DFT results

When the reaction Mo(HN(CH3)2)(N(CH3)2)(NH2)* → Mo(N(CH3)2)(NH2)* + HN(CH3)2* on Mo/N-terminated β-Mo2N(001) is calculated with rev-vdW-DF2 (remark: this method missed its lab check; only an estimate, as no saddle converged), the forward activation barrier from the adsorbed reactant is 0.77 eV.
We ran r2SCAN+rVV10//rev-vdW-DF2 on the reaction Cu(hfac)(vtms)* → Cu(vtms)* + hfac* on Al-terminated θ-CuAl2(001) precovered with 15.9 Al per nm² (1.83 nm² cell, hfac: hexafluoroacetylacetonate, vtms: vinyltrimethylsilane, SiC5H12) (remark: the same calculation in rev-vdW-DF2 missed its lab check on clean surfaces' barriers; the surface itself rearranges; a bond is so stretched that an adsorbate may be little more than its pieces; an adsorbed state may be short-lived; it may split as it lands; the saddle has no imaginary mode on a rigid slab) and found that its forward activation barrier from the adsorbed reactant is 0.02 eV.
We ran optB88-vdW//rev-vdW-DF2 on the reaction Ru(C6H6)(chd)* → Ru(cyclo[CH2CHCHCHCHCH])(C6H6)* + H* on Ru(0001) precovered with 7.5 NH per nm² (1.59 nm² cell, chd: 1,3-cyclohexadiene) (remark: the same calculation in rev-vdW-DF2 missed its lab check on clean surfaces' barriers) and found that its forward activation barrier from the adsorbed reactant is 1.03 eV.
We ran optB88-vdW//rev-vdW-DF2 on the reaction Rh(acac)(CO)2* → Rh(acac)(CO)* + CO* on Rh(111) precovered with 5.7 NH per nm² (1.57 nm² cell, acac: acetylacetonate) (remark: the same calculation in rev-vdW-DF2 missed its lab check on clean surfaces' barriers) and found that its forward activation barrier from the adsorbed reactant is 0.34 eV, its energy of the activated complex relative to the reactant in the gas phase is -2.19 eV and its coverage-induced shift of the transition-state energy from its clean-surface value, both relative to the gas phase is 0.83 eV.
When CC(C)O* dissociation into CCO* and C* on Mo(110) is calculated with RPBE//rev-vdW-DF2, the forward activation barrier from the adsorbed reactant is 0.42 eV.
We ran optB88-vdW//rev-vdW-DF2 on the reaction Al(N(CH3)2)2(MeCp)* → Al(N(CH3)2)(MeCp)* + N(CH3)2* on Al/Sc-terminated Al3Sc(111) (remark: the same calculation in rev-vdW-DF2 missed its lab check) and found that its forward activation barrier from the adsorbed reactant is 0.63 eV and its energy of the activated complex relative to the reactant in the gas phase is -1.67 eV.
When the elementary step POF₃* + * → PF₂O* + F* on Ir(111) is calculated with RPBE//rev-vdW-DF2 (remark: the reactant is unbound in this method, so this means little), the forward activation barrier from the adsorbed reactant is 0.39 eV.
When SiClI₃* → SiI₃* + Cl* on the Si-terminated C54-TiSi₂(111) surface is calculated with r2SCAN+rVV10//rev-vdW-DF2 (remark: the same calculation in rev-vdW-DF2 missed its lab check; only an estimate, as no saddle converged), the forward activation barrier from the adsorbed reactant is 0.48 eV and the energy of the activated complex relative to the reactant in the gas phase is -0.20 eV.
When Ta(CH₃)₂Cl* → Ta(CH₃)Cl* + CH₃* on the N-terminated ε-TaN(101̄1) surface is calculated with optB88-vdW//rev-vdW-DF2 (remark: the same calculation in rev-vdW-DF2 missed its lab check), the forward activation barrier from the adsorbed reactant is 0.22 eV.
We ran rev-vdW-DF2 on the dissociation of SiCl₂N(C(CH₃)(NCH₃))(CH₃)* into Me-amd* and SiCl₂* on Si-terminated CoSi₂(111) (Me-amd: N,N'-dimethylacetamidinate) (remark: this method missed its lab check) and found that its forward activation barrier from the adsorbed reactant is 0.73 eV.
When CH₂OH* → HCHO* + H* on the Mo/Si-terminated (110) surface of tetragonal MoSi₂ is calculated with r2SCAN+rVV10//rev-vdW-DF2 (remark: the same calculation in rev-vdW-DF2 missed its lab check), the forward activation barrier from the adsorbed reactant is 0.71 eV.
We ran r2SCAN+rVV10//rev-vdW-DF2 on the reaction Ni(EtCp)2* → Ni(cyclo[C(CHCH3)CHCHCHCH])(EtCp)* + H* on Ni(111) (remark: the same calculation in rev-vdW-DF2 missed its lab check) and found that its forward activation barrier from the adsorbed reactant is 0.47 eV and its energy of the activated complex relative to the reactant in the gas phase is -1.46 eV.
When scission of surface-bound Hf(HBr)(NH₂)Br into surface-bound Hf(NH₂)Br and HBr on the Hf/N termination of HfN(100) is calculated with rev-vdW-DF2 (remark: this method missed its lab check; the program warned about an electronic state; freeing the products takes more than this barrier; only an estimate, as no saddle converged; a reactant or product has no intact minimum), the forward activation barrier from the adsorbed reactant is 0.11 eV.
When the reaction Al(CH3CH(CH2)CH3)2(acac)* → Al(CH3CH(CH2)CH3)(acac)* + CH3CH(CH2)CH3* on Al-terminated RuAl(100) (acac: acetylacetonate) is calculated with rev-vdW-DF2 (remark: this method missed its lab check), the forward activation barrier from the adsorbed reactant is 0.80 eV and the energy of the activated complex relative to the reactant in the gas phase is -2.12 eV.
When the reaction AlClF2* → AlClF* + F* on Al-terminated Al3Ti(110) is calculated with RPBE//rev-vdW-DF2, the forward activation barrier from the adsorbed reactant is 0.59 eV and the energy of the activated complex relative to the reactant in the gas phase is -0.93 eV.
When the elementary step Al(CH₃)Cl* + * → Al(CH₃)* + Cl* on W(110) is calculated with RPBE//rev-vdW-DF2 (remark: a bond is so stretched that an adsorbate may be little more than its pieces), the forward activation barrier from the adsorbed reactant is 0.01 eV.